According to r2SCAN+rVV10, MeOH adsorbed on bare Ru(10-10) (coverage 1.09 per nm², intact) has a net Bader charge of the adsorbate of 0.04 e and a work function shift upon adsorption of -0.79 eV.
At the rev-vdW-DF2 level, Rh(C2H4)2(acac) adsorbed on Rh(111) precovered with 10.2 O per nm² (1.57 nm² cell, acac: acetylacetonate) (remark: includes a transfer of charge that depends on the cell, and is probably overstated) shows a net Bader charge of the adsorbate of 0.65 e, an adsorbate-induced work function change of -1.35 eV and a highest harmonic wavenumber of the adsorbate of 3141 cm-1.